Task: estimate the r²SCAN+rVV10 result for monoclinic SrHfTe3 [C2/m, #12].
Answer: minimum Hf–Te interatomic distance 2.91 Å and minimum Sr–Te interatomic distance 3.23 Å

Task: estimate the r²SCAN result for monoclinic AgCuS4 [P2/c, #13].
Answer: interband absorption onset energy 0.38 eV, plasmonic figure of merit −ε′/ε″ at 633 nm 0.14, solar energy absorption of an opaque layer 62 %, visible transmittance T_vis at a film thickness of 10 nm 73 %, hyperbolic bandwidth 0.00 eV and mean interband ε″ (800–2500 nm) 21